* amorphous MoO3 with 4.1 OH per nm² (a model of molybdenum's native oxide), carrying the product of O-H* + Ru(tmm)(CO)3 → O-Ru(CO)3(tmm·H)*, reaction Ru(CO)3(tmm·H)* + H2 → RuH(CO)3* + tmm·H2, 1.46 nm² supercell: HSE06-D3(BJ)//r²SCAN+rVV10 (remark: not checked against measurements; one patch of a glass that a learned potential made) activation barrier relative to the adsorbed state 1.35 eV, apparent activation energy relative to the separated reactants 1.13 eV, reaction energy to the adsorbed products, relative to the separated reactants -0.53 eV, ΔE_rxn (separated reactants → separated products) 0.43 eV, energy of desorption of the volatile product 0.96 eV
* clean TiN(100), reaction [CH3O]* + Mo(cht)(CO)3 → [CH3O]Mo(cht)(CO)2* + CO (Mo(cht)(CO)3 = tricarbonyl(cycloheptatriene)molybdenum) at a full inhibitor layer of trimethoxy(propyl)silane (bound by Si(nPr)(OMe)3 → SiC5H13O2* + CH3O*; 1.7 per nm²), less one molecule per cell,, A = 1.78 nm², P = 10 Pa: transition-state theory on optB88-vdW//r²SCAN+rVV10 (remark: not checked against measurements; a spectator ligand has slipped on or left its metal; an unconfirmed saddle; with estimated vibrations) Arrhenius activation energy of the reaction from the adsorbed state at 250 °C 1.22 eV, log10 of the surface reaction rate constant relative to the adsorbed state, k in s⁻¹, T = 250 °C 1.4, base-10 logarithm of the reverse rate coefficient in s⁻¹ at 250 °C 10.8, log10 of the reactive sticking coefficient at 250 °C -5.4
* clean Ru(0001) surface, reaction Ru(EtCp)2 → C14H17Ru* + H* (by C-H scission; Ru(EtCp)2 = bis(ethylcyclopentadienyl)ruthenium) at a full inhibitor layer of 1,3-diisopropylimidazol-2-ylidene (bound by IiPr → C9H15N2* + ½ H2; 1.9 per nm²), less one molecule per cell,, 1.57 nm² supercell: r²SCAN+rVV10 (remark: not checked against measurements) apparent activation energy relative to the separated reactants -0.75 eV, activation barrier relative to the adsorbed state 0.01 eV, ΔE‡ shift of the TS level by the inhibitor (inhibited − uninhibited, best site on each) 1.54 eV, reaction energy to the adsorbed products, relative to the separated reactants -1.78 eV
* amorphous HfO2 surface bearing 6.7 OH groups per nm², reaction O-H* + HfCl4 → O-HfCl3* + HCl at a full inhibitor layer of p-toluidine (bound by toluidine + OH* → C7H8N* + H2O; 4.2 per nm²), A = 1.19 nm², P = 10 Pa: transition-state theory on r²SCAN+rVV10 (remark: not checked against measurements; an unconfirmed saddle; one patch of a glass that a learned potential made; other bonds change too; with estimated vibrations) log10 of the attempt frequency for reaction from the adsorbed state in s⁻¹ at 250 °C 11.4, log10 of the surface reaction rate constant relative to the adsorbed state, k in s⁻¹, T = 250 °C -4.3
* clean Cu(100) surface, HfCl4 adsorbed on a full inhibitor layer of butanethiol (bound by BuSH → C4H9S* + ½ H2; 5.9 per nm²), less one molecule per cell,, 1.01 nm² supercell: transition-state theory on r²SCAN+rVV10 (remark: not checked against measurements; the adsorbed precursor has a lower state, perhaps behind a barrier; the reference layer relaxed to a lower form; with estimated vibrations) log10 k_des (k_des in s⁻¹) for desorption of the intact molecule at 150 °C 12.6
* clean Co(0001) surface, reaction [C5H14NSi]* + CoCp(CO)2 → C5H5* + [C5H14NSi]Co(CO)2* (CoCp(CO)2 = dicarbonyl(cyclopentadienyl)cobalt) at a full inhibitor layer of (dimethylamino)trimethylsilane (bound by SiMe3(NMe2) → SiC5H14N* + ½ H2; 2.0 per nm²), A = 1.47 nm², P = 10 Pa: transition-state theory on rev-vdW-DF2//r²SCAN+rVV10 (remark: not checked against measurements; from a constrained structure, not a true saddle; with estimated vibrations) log10 of the surface reaction rate constant relative to the adsorbed state, k in s⁻¹, T = 250 °C -16.5
* hydroxylated hexagonal La2O3(0001) slab with a surface OH concentration of 10.0 nm⁻², reaction O-H* + Ru(EtCp)2 → O-Ru(EtCp)* + EtCpH (Ru(EtCp)2 = bis(ethylcyclopentadienyl)ruthenium), A = 1.20 nm², P = 10 Pa: transition-state theory on ωB97M-V//r²SCAN+rVV10 (remark: r2SCAN+rVV10 missed its lab check on sticking probabilities; the slab has a lower form; the surface has many forms, and lower ones may exist) log10(net TOF / s⁻¹) at 150 °C, without competing reactions -22.6, log10(net TOF / s⁻¹) at 250 °C, without competing reactions -18.6, log10(net TOF / s⁻¹) at 350 °C, without competing reactions -15.8, log10(net TOF / s⁻¹) at 450 °C, without competing reactions -13.8
* W(110), with half a layer of O in threefold hollows (2×1), reaction RuCp2 → C10H9Ru* + H* (by C-H scission, with the H going to the surface's O; RuCp2 = bis(cyclopentadienyl)ruthenium), 1.13 nm² cell: rev-vdW-DF2//r²SCAN+rVV10 (remark: r2SCAN+rVV10 missed its lab check on barriers) activation barrier relative to the adsorbed state 0.58 eV, apparent activation energy relative to the separated reactants -0.04 eV